We ran PET-OMAD-S (machine-learned potential) on ordered Nb₃Te₀.₅Se₀.₅ in Pm3̄, cubic and found that its ΔHf is -0.21 eV atom⁻¹.

We ran r2SCAN+rVV10 on FeNbS₅ in P2₁/m, monoclinic and found that its DOS within ~0.4 eV of EF is 0.301 states/eV per atom, its degree of spin polarisation around EF is -51.89 % and its maximum spin magnetic moment on a single atom is 1.557 μB.

When Ag₃Hf(100) in P4/nmm, tetragonal (8.0-Å-thick slab) is calculated with SG4 (remark: doubtful: it includes the strain energy of another functional's geometry), the surface energy per unit area is 1.55 J/m^2.

When FeNi₅Pd₂(100) in I4/mmm, tetragonal (5.5-Å-thick slab) is calculated with DFT (r2SCAN), the total magnetic moment per atom is 0.98 μB/atom.

We ran DFT (r2SCAN) on a neutral missing Cs atom in CsH₆IrPb in P3m1, trigonal (72-atom supercell, referenced to the pure elements) and found that its defect formation energy is 3.11 eV.

We ran DFT (LDA) on Hf₃S₇SeTi in Cm, monoclinic and found that its theoretical largest spacing between adjacent energy levels near the Fermi level is 0.348 eV and its theoretical HOMO-LUMO energy gap ΔEHL is 0.348 eV.

When a neutral Ca antisite on the Ir site in CaIr₂Nb₂ in I4/mmm, tetragonal (25-atom supercell, referenced to the pure elements) is calculated with mBEEF (remark: doubtful: it includes the strain energy of another functional's geometry), the defect formation energy is 5.71 eV.

When InAl3PAs3 in P3m1 is calculated with hybrid DFT (HSE06), the theoretical largest spacing between adjacent energy levels near the Fermi level is 1.774 eV and the theoretical HOMO-LUMO energy gap ΔEHL is 1.774 eV.

When Al₂GaPSb₂ in Imm2, orthorhombic is calculated with hybrid DFT (HSE06), the bulk modulus K is 64 GPa.

When Al₃AsInP₃ in Pmm2, orthorhombic is calculated with hybrid DFT (HSE06), the theoretical largest spacing between adjacent energy levels near the Fermi level is 2.053 eV and the theoretical HOMO-LUMO energy gap ΔEHL is 2.053 eV.

When a (112̄0) thin film of F₃Ni (~10 Å thick, outermost F replaced by Cl) is calculated with DFT (PBEsol), the electron affinity is 5.83 eV.

When a (001) thin film of Pt₃V (thickness ≈ 9 Å, indexed as {0001} in the underlying hexagonal cell, Ni substituted for the outermost Pt) is calculated with DFT (PBEsol), the DOS within ~0.2 eV of EF is 0.893 states/eV per atom, the degree of spin polarisation around EF is 34.15 % and the maximum spin magnetic moment on a single atom is 0.746 μB.

We ran DFT (PBEsol) on the (100) surface of BaGeO3 in P212121 (4.6 Å film) and found that its surface energy per unit area is 0.52 J/m^2.

We ran DFT (PBEsol) on Ag₈In(100) in I4/mmm, tetragonal (13.0-Å-thick slab) (remark: doubtful) and found that its WF is 4.28 eV.

We ran DFT (r2SCAN) on MgZn3C4N8 in R-3m and found that its ΔHf is -0.29 eV atom⁻¹.

We ran DFT (LDA) on AlN₂Y(010) in Pna2₁, orthorhombic (10.5-Å-thick slab) (remark: doubtful: it includes the strain energy of another functional's geometry) and found that its surface energy per unit area is 1.67 J/m^2.

When CF₂Sc₂ in P3̄m1, trigonal is calculated with HSE06+D3, the atomic volume is 12.6 Å^3/atom.

When FeO₄V-IV(001) (4.8-Å-thick slab) is calculated with HISS (remark: not the ground state; doubtful: the result may have an error that comes from the set-up or the analysis), the maximum spin magnetic moment on a single atom is 3.998 μB.

When NbTa₄W in P4/mmm, tetragonal is calculated with r2SCAN+SOC, the DOS within ~0.2 eV of EF is 1.093 states/eV per atom.

When O-site F (next to 4 Mg and 2 Ni) in MgNiO₂ in Pmmm, orthorhombic (substitution level 1/24) is calculated with DFT (r2SCAN), the unit-cell edge length a is 2.962 Å, the b-axis length is 2.964 Å, the unit cell dimension c is 4.192 Å, the average nearest-neighbor distance at the 6-coordinate dopant site is 2.185 Å and the relative change in volume per atom is 1.054 %.

When B₄Co₂Ta(001) in Immm, orthorhombic (18.5-Å-thick slab) is calculated with hybrid DFT (HSE06), the theoretical bandgap energy is 0.00 eV.

When F₆KMnRb₂ in I4/m, tetragonal is calculated with WC, the maximum spin magnetic moment on a single atom is 3.619 μB.

We ran DFT (PBEsol) on La4CoPd in P2/m and found that its mass density is 6.898 g cm⁻³, its average nearest-neighbor distance ⟨dNN⟩ is 2.736 Å, its mean Pd–neighbor distance (6 nearest neighbors) is 2.920 Å and its mean Co–neighbor distance (6 nearest neighbors) is 2.750 Å.

We ran HSE12 on tetragonal NbO₄Y in I4₁/a, tetragonal and found that its theoretical smallest valence-to-conduction band gap at the same k-point is 6.235 eV. In the lab, NbO4Y (C2/c) shows an optical gap of 4.4 eV (luminescence excitation spectrum).